When tetragonal Zn2Na2SiSe [P4mm, #99] is calculated with GGA-PBEsol, the cell length a is 4.165 Å, the lattice parameter c is 7.077 Å, the calculated density is 3.839 g cm⁻³, the mean NN distance is 2.674 Å and the mean separation ⟨d⟩ between silicon and its 4 closest neighbors is 2.436 Å. When hexagonal niobium carbide [P-6m2, #187] is calculated with LDA, the N(E) within ~0.4 eV of EF is 0.738 states/eV per atom. We ran HSEsol on Ge3Si3N8 [P-6] and found that its calculated maximum gap around the Fermi energy is 4.508 eV and its calculated energy separation between the highest filled and lowest empty states is 4.508 eV. When an In-on-Si substitution (InSi) in rhombohedral Hf3Si3N8 [R3, #146] (substitution level 1/6) is calculated with r²SCAN, the cell spin magnetic moment is 1 Bohr magnetons and the maximum local spin moment is 0.441 Bohr magnetons.